With r2SCAN meta-GGA, we obtain for Ti2TaW3 (P3m1) (under biaxial strain of +0.8% in the (0001) plane) a lattice strain perpendicular to the (0001) planes of -0.778 %.